Computed values

| Compound | Space group | Case | Theory | Ionization energy [eV] |
|---|---|---|---|---|
| KCl2 | C2/m | (010) surface, 10.8 Å film | HSE | 6.5 |
| (112̄0) GaAl₄AsSb₄ surface | R3m | 6.4 Å film | vdW-DF3-opt2 | 5.1 |
| CdBr₂ (cadmium dibromide) | - | two-dimensional (2D) nanosheet | r²SCAN+rVV10 | 7.6 |
| YClBr2 | C2/m | sheet, 5 layers | optPBE-vdW | 7.6 |